harmonic transition-state theory on rev-vdW-DF2 predicts that the bond scission of adsorbed CH3NC(CH2)O that gives CH3NC(CH)O* and H* on ruthenium (10-11) (remark: this method missed its lab check on barriers) has a log10 of the forward rate constant in s⁻¹ at 200 °C of 9.0, a log10 of the forward rate constant in s⁻¹ at 300 °C of 9.8, a log10 of the forward rate constant in s⁻¹ at 400 °C of 10.3 and a log10 of the backward rate constant in site⁻¹ s⁻¹ at 300 °C and unit coverages of 7.4. harmonic transition-state theory on rev-vdW-DF2 gives H–Si bond scission in adsorbed SiH to give adatoms on oxygen-precovered Mo(110) (10.7 O atoms/nm²) (1.12 nm² cell) (remark: this method missed its lab check on clean surfaces' barriers; the layer has a lower arrangement that the search missed; the barrier may be far too high, as the path may not begin at the reactant's lowest pose; the layer rearranges into a higher form than its reference, and a lower one may exist; the saddle is mainly another motion than the bond's breaking) a log10 of the forward rate constant in s⁻¹ at 200 °C of 7.8, a log10 of the forward rate constant in s⁻¹ at 300 °C of 8.7 and a log10 of the forward rate constant in s⁻¹ at 400 °C of 9.4. harmonic transition-state theory on r²SCAN+rVV10//rev-vdW-DF2 predicts that the bond scission of adsorbed CF3C(O)CO that gives CC(CF3)O* and O* on rhodium (211) (remark: the same calculation in rev-vdW-DF2 missed its lab check on barriers; the slab's lower magnetic state isn't used) has a log10 of the forward rate constant in s⁻¹ at 200 °C of 5.4, a log10 of the forward rate constant in s⁻¹ at 300 °C of 6.7, a log10 of the forward rate constant in s⁻¹ at 400 °C of 7.6 and a log10 of the backward rate constant in site⁻¹ s⁻¹ at 300 °C and unit coverages of 1.5. harmonic transition-state theory on RPBE//rev-vdW-DF2 gives IrCl* → Ir* + Cl* on Si-precovered Ir(111) (16.5 Si/nm²) (1.03 nm² cell) (remark: the surface itself rearranges; the layer rearranges into a lower form than its reference; an adsorbed state may be short-lived; the layer has a lower arrangement that the search missed; the saddle has no imaginary mode on a rigid slab; counts from the reactant's rearranged layer; the top may be too high, as its layer is in a higher form than the reactant's; the layer is metastable) a log10 of the forward rate constant in s⁻¹ at 200 °C of 8.2, a log10 of the forward rate constant in s⁻¹ at 300 °C of 8.9 and a log10 of the forward rate constant in s⁻¹ at 400 °C of 9.4. harmonic transition-state theory on rev-vdW-DF2 predicts that CH2C* dissociation into CH2* and C* on W(110) (remark: this method missed its lab check on barriers) has a log10 of the forward rate constant in s⁻¹ at 200 °C of 1.0, a log10 of the forward rate constant in s⁻¹ at 300 °C of 3.2, a log10 of the forward rate constant in s⁻¹ at 400 °C of 4.7 and a log10 of the backward rate constant in site⁻¹ s⁻¹ at 300 °C and unit coverages of -0.3. harmonic transition-state theory on RPBE//rev-vdW-DF2 predicts that the reaction MoO2Cl2* + SiH3* → MoO2Cl* + SiH3Cl* on Si-terminated tetragonal MoSi2(112) (remark: only an estimate, as no saddle converged) has a log10 of the forward rate constant in s⁻¹ at 200 °C, per site at unit coverages of -18.6, a log10 of the forward rate constant in s⁻¹ at 300 °C, per site at unit coverages of -13.0 and a log10 of the forward rate constant in s⁻¹ at 400 °C, per site at unit coverages of -9.1.